Computed values

MnPt2 (#12) by DFT-PBEsol → heat of formation -0.33 eV/atom
MnFeCo6Ga4 (#139) by SevenNet-0 (machine-learned potential) → heat of formation -0.21 eV/atom
PbCu2GeO4 (#23) by DFT-PBEsol → heat of formation -1.05 eV/atom
Ti4C2AsSe (#187) by DFT-PBEsol → heat of formation -1.08 eV/atom